Computed values

Compound & Space group & Case & Method & Remark & Substitution energy [eV] \\
\hline
hexagonal Sc$_{4}$CuC$_{2}$Sb & #187 & In$_\text{Sb}$, on 1 of 4 sublattice sites & DFT (LDA) & doubtful: it includes the strain energy of another functional's geometry & 0.59 \\
β′-MoO$_{3}$ & #14 & Zr$_\text{Mo}$ (site 2 of 2), on 1 of 8 sublattice sites & DFT-PBEsol & doubtful & -0.01 \\
orthorhombic Sc$_{2}$S$_{3}$ & #70 & Nb$_\text{Sc}$ (site 1 of 2), on 1 of 16 sublattice sites & DFT-r2SCAN & - & 3.03 \\
hexagonal MoN$_{2}$ & #187 & As$_\text{N}$, on 1 of 36 sublattice sites & r²SCAN+SOC & - & 3.73 \\
tetragonal Zn$_{2}$OSe & #122 & As$_\text{Se}$, on 1 of 8 sublattice sites & DFT-r2SCAN & - & 2.16 \\
rhombohedral ordered Hg$_{0.5}$Cd$_{0.5}$S$_{0.5}$Te$_{0.5}$ & #160 & As$_\text{S}$, on 1 of 7 sublattice sites & PBEsol+D3(BJ) & doubtful: it includes the strain energy of another functional's geometry & 1.50 \\
orthorhombic SrAg$_{2}$GeS$_{4}$ & #23 & Cu$_\text{Ag}$, on 1 of 8 sublattice sites & SG4 & - & -0.10 \\
monoclinic Mo$_{3}$S$_{2}$SeTe$_{3}$ & #8 & vanadium substituting for Mo (next to 1 S, 2 Se and 3 Te), on 1 of 15 sublattice sites & PET-OMat-S (machine-learned potential) & doubtful: it includes the strain energy of another functional's geometry & -0.16 \\
Ge3SiC4 & Cm & Sn substituting for C (site 3 of 3), 1 in 16 & SevenNet-l3i5 (machine-learned potential) & doubtful: it relaxed to a cell whose proportions differ from the given one's by over 8% & 0.57 \\
tetragonal ordered Zr$_{0.75}$Ti$_{0.25}$Rh & #123 & Ta$_\text{Zr}$ (12-fold site), on 1 of 12 sublattice sites & SCAN+rVV10 & doubtful: it includes the strain energy of another functional's geometry & 0.73 \\
trigonal HfTaC$_{2}$ & #156 & Nb$_\text{Hf}$ (site 1 of 3), on 1 of 9 sublattice sites & DFT-r2SCAN & doubtful & 0.96 \\
monoclinic ordered CaPtIn$_{1.5}$Ga$_{0.5}$ & #8 & Y$_\text{Ca}$ (next to 3 Ga, 7 In and 3 Pt), on 1 of 8 sublattice sites & DFT-r2SCAN & - & -0.31 \\
orthorhombic Mo$_{12}$PtGe$_{3}$ & #47 & Sn$_\text{Ge}$ (site 2 of 2), on 1 of 6 sublattice sites & OFR2 & doubtful: it includes the strain energy of another functional's geometry & 0.92 \\
La3MnAlS7 & P63 & Zn substituting for Mn, 1 in 4 & PET-OMat-S (machine-learned potential) & not the ground state & 0.00 \\
orthorhombic ScIn$_{2}$S$_{4}$ & #74 & Al$_\text{In}$ (4-fold site), on 1 of 8 sublattice sites & r²SCAN+D3(BJ)-ATM & - & -0.99 \\
BaNiSnGe2 & I4mm & Co substituting for Ni, 1 in 5 & BEEF-vdW & - & 0.50 \\